Calculated properties

formula, space group, functional, atomic volume [Å^3/atom]
CaWF6, Fm-3m, r2SCAN meta-GGA, 18.8